DFT-r2SCAN predicts that intermetallic Y$_2$CoCu$_3$Ga$_4$ [P$\bar{4}$m2, No. 115] has an Y 4d electron count per atom (filled states) of 2.1, an occupied Y 4d band center relative to the Fermi level of -2.35 eV, a Co 3d electron count per atom (filled states) of 7.8, an occupied Co 3d band center relative to the Fermi level of -2.07 eV, a Cu 3d electron count per atom (filled states) of 9.7 and an occupied Cu 3d band center relative to the Fermi level of -3.48 eV.
DFT-r2SCAN predicts that intermetallic YbCdSn [P$\bar{6}$2m, No. 189] has a Sn 5s electron count per atom (filled states) of 1.3, an occupied Sn 5s band center relative to the Fermi level of -7.97 eV, a Sn 5p electron count per atom (filled states) of 3.4 and an occupied Sn 5p band center relative to the Fermi level of -2.71 eV.